First-principles data

Calculations on potassium sulfite [#164] with DD-RSH-CAM yield a calculated band-gap energy of 8.97 eV. Calculations on Cu2CdSnTe2Se2 [#5] with hybrid DFT (HSE06) yield a calculated band-gap energy of 0.69 eV. Calculations on lanthanum tetraphosphate [#20] with hybrid DFT (HSE06) yield a calculated band-gap energy of 7.39 eV. Calculations on AsTeSe [#12] with G0W0 with spin-orbit coupling yield a calculated band-gap energy of 0.54 eV. With hybrid DFT (HSE06), we obtain for CdAu2GeTe2Se2 [#5] a calculated band-gap energy of 1.76 eV. Calculations on Zn2TeSe [#115] with HSE06 with spin-orbit coupling yield a calculated band-gap energy of 1.73 eV. As measured, ZnSe0.5Te0.5 (alloy, F-43m) has a band gap of 2.12 eV. Calculations on scheelite-type barium molybdate [#88] with hybrid DFT (HSE06) yield a calculated band-gap energy of 5.56 eV. Measurements on BaMoO4 (I41/a) find an optical gap of 4.47 eV (scheelite, powder, ball-milled 30 min at 850 rpm, crystallite size 27 nm, UV-Vis absorption). With PBE0, we obtain for K4Sn2Si3O12 [#167] a calculated band-gap energy of 5.68 eV. With hybrid DFT (HSE06), we obtain for Ca48Ge7MoO64 [#225] a calculated band-gap energy of 2.10 eV. Calculations on barium bromate [#43] with hybrid DFT (HSE06) yield a calculated band-gap energy of 6.07 eV. With DD-RSH-CAM, we obtain for Ca3SiO4Cl2 [P21/c] a calculated band-gap energy of 8.28 eV. With r2SCAN+rVV10, we obtain for ScHf6N [C2/c] a calculated band-gap energy of 0.00 eV.